Formula & Space group & System & Functional & Remark & Result \\
\hline
Si2N2O & Cmc21 & Cu on Si's site, charge -2, spin 1/2, about C1 symmetry, nucleus: Cu with 1 O at 1.85 Å and 3 N at 1.89 to 2.02 Å, part of the defect and with the most spin & HSE & - & Voronoi spin population of the atom 0.759 electrons; N$_s$↑ − N$_s$↓ in the atom's PAW sphere 0.009 electrons; p-projected spin magnetization within the atom's PAW sphere 0.009 electrons; N$_d$↑ − N$_d$↓ in the atom's PAW sphere 0.728 electrons \\
quartz (SiO$_2$) & P3$_2$21, no. 154 & substitutional carbon impurity at the silicon site adjacent to a substitutional germanium impurity at the silicon site, charge +1, spin 1/2, about C1 symmetry, nucleus: Si with 4 O at 1.61 to 1.62 Å, 3.49 Å from the atom with the most spin & HSE & - & Voronoi spin population of the atom 0.000 electrons \\
Si & - & aluminum at a substitutional site adjacent to sulfur at a substitutional site, charge 0, spin 1/2, about Cs symmetry, nucleus: Si with 4 Si at 2.35 to 2.36 Å, 5.77 Å from the atom with the most spin, mean of 2 alike & PBEsol on HSE06 geometries & - & Voronoi spin population of the atom 0.015 electrons \\
HfZrO4 & Pc & Cu on Hf's site, polar orthorhombic phase, Hf and Zr in alternate (001) planes, charge +2, spin 3/2, about C1 symmetry, nucleus: Cu with 4 O at 1.80 to 1.87 Å, part of the defect, 2.78 Å from the atom with the most spin & HSE & a lower, rearranged state exists & Voronoi spin population of the atom 0.000 electrons; N$_s$↑ − N$_s$↓ in the atom's PAW sphere -0.001 electrons; p-projected spin magnetization within the atom's PAW sphere -0.001 electrons; N$_d$↑ − N$_d$↓ in the atom's PAW sphere 0.002 electrons \\
β-Si$_3$N$_4$ & - & substitutional boron impurity at the silicon site adjacent to a substitutional phosphorus impurity at the silicon site, charge +1, spin 1/2, about C1 symmetry, nucleus: P with 4 N at 1.65 to 1.67 Å, part of the defect, 4.1 Å from the atom with the most spin & DD-PBE0 on HSE06 geometries & - & Voronoi spin population of the atom 0.000 electrons \\
monoclinic HfO2 & P21/c & interstitial B, charge 0, spin 1/2, about C1 symmetry, nucleus: Hf with 7 O at 2.04 to 2.23 Å, 2.97 Å from the atom with the most spin & HSE & this charge is never the stable one & Voronoi spin population of the atom 0.017 electrons; N$_s$↑ − N$_s$↓ in the atom's PAW sphere 0.001 electrons; p-projected spin magnetization within the atom's PAW sphere 0.001 electrons; N$_d$↑ − N$_d$↓ in the atom's PAW sphere 0.016 electrons \\
zinc-blende InP & F-43m & vacancy of In, charge -1, spin 1, about C2v symmetry, nucleus: P with 3 In at 2.56 Å, with the most spin, mean of 2 alike & DD-PBE0 on HSE06 geometries & a lower, rearranged state exists; the ground state is unsure & Voronoi spin population of the atom 0.677 electrons \\
HfSiO$_4$ & I4$_1$/amd, no. 141 & oxygen monovacancy, charge +1, spin 1/2, about Cs symmetry, nucleus: Hf with 7 O at 2.02 to 2.26 Å, 3.74 Å from the atom with the most spin & HSE & this charge is never the stable one & Voronoi spin population of the atom 0.070 electrons; N$_s$↑ − N$_s$↓ in the atom's PAW sphere 0.001 electrons; p-projected spin magnetization within the atom's PAW sphere 0.002 electrons; N$_d$↑ − N$_d$↓ in the atom's PAW sphere 0.020 electrons \\
4H-SiC & P63mc & Cl on C's site, 4H polytype, charge 0, spin 1/2, on the hexagonal site of C, about Cs symmetry, nucleus: Si with 4 C at 1.88 to 1.91 Å and 1 Si at 2.64 Å, 2.64 Å from the atom with the most spin, mean of 2 alike & r²SCAN on HSE06 geometries & - & Voronoi spin population of the atom 0.055 electrons \\
GaP & - & gallium–phosphorus divacancy, charge +2, spin 1, about Cs symmetry, nucleus: P with 4 Ga at 2.36 to 2.37 Å, 7.63 Å from the atom with the most spin, mean of 2 alike & PBEsol on HSE06 geometries & - & Voronoi spin population of the atom 0.036 electrons \\
ZnGaInO$_4$ & P2/m, no. 10 & substitutional aluminum impurity at the gallium site adjacent to the fluorine interstitial, Ga and Zn ordered in rows, charge +2, spin 3/2, about C1 symmetry, nucleus: In with 6 O at 2.13 to 2.27 Å, 3.31 Å from the atom with the most spin & HSE & - & Voronoi spin population of the atom -0.002 electrons; N$_s$↑ − N$_s$↓ in the atom's PAW sphere -0.001 electrons; p-projected spin magnetization within the atom's PAW sphere -0.001 electrons \\
AlN & - & substitutional boron impurity at the aluminum site, charge +1, spin 1/2, about Cs symmetry, nucleus: Al with 4 N at 1.86 to 1.88 Å, 1.88 Å from the atom with the most spin, mean of 2 alike & r²SCAN on HSE06 geometries & - & Voronoi spin population of the atom -0.002 electrons \\
hexagonal La$_2$O$_3$ & P$\bar{3}$m1, no. 164 & oxygen monovacancy, charge -2, spin 1, on the O site with 4 La at a mean 2.39 Å, about C3v symmetry, nucleus: La with 7 O at 2.37 to 2.77 Å, 6.02 Å from the atom with the most spin & r²SCAN on HSE06 geometries & - & Voronoi spin population of the atom -0.097 electrons \\
monoclinic ZrO2 & P21/c & Fe on Zr's site, charge -1, spin 5/2, about C1 symmetry, nucleus: Fe with 6 O at 1.96 to 2.34 Å, part of the defect and with the most spin & r²SCAN on HSE06 geometries & - & Voronoi spin population of the atom 4.192 electrons \\
diamond (C) & - & nitrogen at a substitutional site adjacent to the hydrogen interstitial, charge +1, spin 1/2, about C3v symmetry, nucleus: C with 4 C at 1.52 to 1.55 Å, 2.27 Å from the atom with the most spin, mean of 3 alike & r²SCAN on HSE06 geometries & - & Voronoi spin population of the atom 0.035 electrons \\
bixbyite In$_2$O$_3$ & - & substitutional ruthenium impurity at the indium site, charge +2, spin 3/2, on the In site with 6 O at a mean 2.18 Å, about S6 symmetry, nucleus: In with 6 O at 2.10 to 2.33 Å, 3.36 Å from the atom with the most spin, mean of 6 alike & PBEsol on HSE06 geometries & - & Voronoi spin population of the atom 0.013 electrons \\
cassiterite (SnO$_2$) & - & substitutional nitrogen impurity at the oxygen site, charge +1, spin 1, about Cs symmetry, nucleus: Sn with 5 O at 1.97 to 2.07 Å and 1 N at 2.14 Å, 2.14 Å from the atom with the most spin & HSE & this charge is never the stable one & Voronoi spin population of the atom -0.009 electrons; N$_s$↑ − N$_s$↓ in the atom's PAW sphere -0.009 electrons; p-projected spin magnetization within the atom's PAW sphere -0.012 electrons; N$_d$↑ − N$_d$↓ in the atom's PAW sphere 0.002 electrons; f component of the site's PAW-sphere spin magnetisation 0.005 electrons \\
GaAs & - & carbon interstitial, charge +1, spin 1/2, about C2v symmetry, nucleus: Ga with 4 As at 2.44 to 2.45 Å, 6.21 Å from the atom with the most spin, mean of 2 alike & DD-PBE0 on HSE06 geometries & - & Voronoi spin population of the atom 0.002 electrons \\